{"formula": "orthorhombic Y₃Ni₂RhAs₃(011)", "sg": "Cmcm, #63", "case": "no spin", "xc": "r2SCAN meta-GGA", "electron work function [eV]": 3.85}
{"formula": "trigonal Bi₄GeSe₇", "sg": "P3̄m1, #164", "xc": "r2SCAN+D4", "density ρ [g/cm3]": 7.17, "formation energy with respect to competing phases [meV/atom]": 17}
{"formula": "monoclinic KNaAl₂Te₂Se₂", "sg": "C2/c, #15", "xc": "HSE06 hybrid DFT", "computed Eg [eV]": 2.89}
{"formula": "orthorhombic RbGa₃Te₄", "sg": "Pbam, #55", "xc": "HSE06 hybrid DFT", "computed Eg [eV]": 1.46}
{"formula": "hexagonal AlSe (aluminium monoselenide)", "sg": "P6̄2c, #190", "xc": "r2SCAN+rVV10", "magnetic moment [μB per atom]": 0.00}
{"formula": "tetragonal NaCa₁₁Sb₆", "sg": "P4/nmm, #129", "xc": "r2SCAN+rVV10", "V/N [A^3/atom]": 31.3}
{"formula": "rhombohedral KIn₃Ta₃WO₁₂", "sg": "R3̄m, #166", "xc": "r2SCAN meta-GGA", "ΔEf [eV per atom]": -2.40}
{"formula": "chalcopyrite magnesium silicon arsenide(110)", "xc": "r2SCAN meta-GGA", "ionization potential [eV]": 5.47}
{"formula": "rhombohedral Be₃(PO₄)₂ (beryllium orthophosphate)", "sg": "R3, #146", "xc": "HSE06 hybrid DFT", "computed Eg [eV]": 8.16}
{"formula": "monoclinic Ru₂Si₂O₉", "sg": "Cm, #8", "xc": "HSE06 hybrid DFT", "computed Eg [eV]": 2.11}
{"formula": "Gd7ZrTa8O32", "sg": "C2", "xc": "r2SCAN meta-GGA", "remark": "the magnetic order is undecided", "maximum local magnetic moment [Bohr magnetons]": 6.88, "magnetisation μ0M [T]": 0.39, "ferromagnetic stabilization energy relative to the lowest competing magnetic order [meV per magnetic atom]": -1}
{"formula": "Sr2SnO", "sg": "Cmcm", "case": "(110) surface", "xc": "r2SCAN meta-GGA", "surface energy per unit area [J/m2]": 0.65}